Formula; Symmetry; Theory; Result
La3Ag2In9; Immm, orthorhombic; r2SCAN meta-GGA; ρλ along the worst axis 35.0 ×10⁻¹⁶ Ω m²
LaPdPt; Imma, orthorhombic; r2SCAN meta-GGA; ρλ along the worst axis 21.9 ×10⁻¹⁶ Ω m²
Sr5CaZn4; P4/mmm, tetragonal; r2SCAN meta-GGA; ρλ along the worst axis 28.7 ×10⁻¹⁶ Ω m²
PdPt6Sb; P4/mmm, tetragonal; r2SCAN meta-GGA; ρλ along the worst axis 9.28 ×10⁻¹⁶ Ω m²
Pd8Sb3; R-3c, rhombohedral; r2SCAN meta-GGA; ρλ along the worst axis 31.1 ×10⁻¹⁶ Ω m²
Eu2OCl3; C2/m; r2SCAN meta-GGA; "ρλ along the worst axis 405 ×10⁻¹⁶ Ω m²; spin polarization of the current 100 %"
Ca2Au8Sn; C2/m, monoclinic; r2SCAN meta-GGA; ρλ along the worst axis 22.0 ×10⁻¹⁶ Ω m²
Sr2Au5Ge; I4mm, tetragonal; r2SCAN meta-GGA; ρλ along the worst axis 50.9 ×10⁻¹⁶ Ω m²
SrNiPu2N4; Cmcm; r2SCAN meta-GGA; "ρλ along the worst axis 245 ×10⁻¹⁶ Ω m²; spin polarization of the current 100 %"
MgPd3Ag; C2/c, monoclinic; r2SCAN meta-GGA; ρλ along the worst axis 20.3 ×10⁻¹⁶ Ω m²
Ti4NbRu5; P4/mmm, tetragonal; r2SCAN meta-GGA; ρλ along the worst axis 30.5 ×10⁻¹⁶ Ω m²
Sc3Ga5; Pnma; r2SCAN meta-GGA; ρλ along the worst axis 27.2 ×10⁻¹⁶ Ω m²